DFT results

Compound & Space group & Case & Theory & Remark & Result \\
\hline
(012)-oriented Rh2Si surface & Pnma & outer planes as cut: Si/Rh/Rh/Rh2 at depths of 0.0/0.2/0.3/0.9 Å, axes: 5.5 × 3.9 × 7.4 Å & optB88-vdW//rev-vdW-DF2 & not checked against measurements & surface energy 2.2 J/m2 \\
freestanding (-111)-oriented monoclinic Hf0.5Zr0.5O2 (P21/c) thin film with a thickness of 5 cation layers & - & Hf and Zr in alternate planes, with 3 NH3 taken up on each face per 44 Å² cell & r²SCAN on r²SCAN+rVV10 geometries & not checked against measurements & surface energy (mean of both faces, relative to the crystal and free NH3 at 0 K) 0.2 J/m2; energy relative to the bulk monoclinic (P21/c) phase and free NH3 at 0 K 65.9 meV per cation; energy change from the bare film (per NH3 taken up, negative if favorable) -0.875 eV \\
(310)-oriented PtAl2 surface & Fm-3m & - & r²SCAN+rVV10//rev-vdW-DF2 & not checked against measurements & surface energy 2.0 J/m2 \\
(112)-oriented Al3Ta surface & I4/mmm & axes: 3.8 × 3.8 × 8.6 Å & optB88-vdW//rev-vdW-DF2 & not checked against measurements & surface energy 1.7 J/m2 \\
(111)-oriented NiSi surface & Pnma & outer planes as cut: Ni/Si/Ni/Si at depths of 0.0/0.7/1.0/1.1 Å, axes: 5.2 × 3.4 × 5.6 Å & r²SCAN+rVV10//rev-vdW-DF2 & not checked against measurements & surface energy 2.1 J/m2 \\
(110)-oriented HfSi surface & Pnma & outer planes as cut: Si/Hf/Hf/Si at depths of 0.0/0.4/0.9/1.4 Å, axes: 6.9 × 3.8 × 5.2 Å & RPBE//rev-vdW-DF2 & not checked against measurements & surface energy 1.6 J/m2 \\
Rh & Fm-3m & (3 -1 1) free surface, unreconstructed, vicinal to (100) & PBEsol & not checked against measurements & surface energy 2.9 J/m2 \\
(0001)-cut slab of B4 (wurtzite, P63mc) GaN with 2 cationic layers and vacuum on both sides & - & 2×2 cell, with 3 × (OH⁻ added on the positive face and H⁺ added on the negative face) per 35 Å² cell & one-shot HSE06 on r²SCAN+rVV10 orbitals and geometries & not checked against measurements & surface energy (mean of both faces, relative to the crystal and free H2O at 0 K) 0.2 J/m2; energy relative to the bulk wurtzite (P63mc) phase and free H2O at 0 K 114.7 meV per cation \\